Crystal & Space group & Functional & Result \\
\hline
Ba$_{3}$Au$_{2}$Zn$_{3}$ & Cmcm, No. 63 & r²SCAN & V$_{zz}$(Au) 26.9 ×10²¹ V/m²; EFG asymmetry (Au) 0.03; modulus of the gold nuclear quadrupole coupling e²Qq/h 356 MHz; highest Au NQR frequency 178 MHz \\
Ti$_{4}$Ru$_{3}$Pt & Pmmm, No. 47 & r²SCAN & V$_{zz}$(Pt) 5.20 ×10²¹ V/m²; EFG asymmetry (Pt) 0.22 \\
NaAu$_{2}$F$_{7}$ & C2/c, No. 15 & r²SCAN & V$_{zz}$(Au) -22.3 ×10²¹ V/m²; EFG asymmetry (Au) 0.64 \\
AuAmBr$_{6}$ & C2/m, No. 12 & r2SCAN+rVV10 & V$_{zz}$(Au) -8.33 ×10²¹ V/m²; EFG asymmetry (Au) 0.50; modulus of the gold nuclear quadrupole coupling e²Qq/h 110 MHz; highest Au NQR frequency 57.4 MHz \\
Ru$_{4}$RhPt$_{4}$ & I4/mmm, No. 139 & r²SCAN & V$_{zz}$(Rh) 0.48 ×10²¹ V/m² \\
Ba$_{8}$Pd$_{3}$Pt$_{2}$ & C2/m, No. 12 & r²SCAN & V$_{zz}$(Pt) 3.88 ×10²¹ V/m²; EFG asymmetry (Pt) 0.70 \\
La3Ir2Cu2Ge4 & Immm & r²SCAN & V$_{zz}$(Ir) -5.58 ×10²¹ V/m²; EFG asymmetry (Ir) 0.17; modulus of the iridium nuclear quadrupole coupling e²Qq/h 110 MHz; highest Ir NQR frequency 55.3 MHz \\
FeNi$_{4}$Ir$_{2}$ & C2/m, No. 12 & r²SCAN & V$_{zz}$(Ir) -3.46 ×10²¹ V/m²; EFG asymmetry (Ir) 0.95; modulus of the iridium nuclear quadrupole coupling e²Qq/h 68.3 MHz; highest Ir NQR frequency 38.9 MHz \\
LiAgHgBr$_{4}$ & Imma, No. 74 & r2SCAN+rVV10 & V$_{zz}$(Hg) 1.64 ×10²¹ V/m²; EFG asymmetry (Hg) 0.38; modulus of the mercury nuclear quadrupole coupling e²Qq/h 15.4 MHz; highest Hg NQR frequency 7.88 MHz \\
Pt$_{2}$Cu$_{5}$Ge & Pbam, No. 55 & r²SCAN & V$_{zz}$(Pt) -10.1 ×10²¹ V/m²; EFG asymmetry (Pt) 0.40 \\
LaAuAl$_{6}$ & P4/mmm, No. 123 & r²SCAN & V$_{zz}$(Au) 11.6 ×10²¹ V/m²; EFG asymmetry (Au) 0.00 \\
BaAuZn$_{2}$Ga & Imm2, No. 44 & r²SCAN & V$_{zz}$(Au) 28.5 ×10²¹ V/m²; EFG asymmetry (Au) 0.47 \\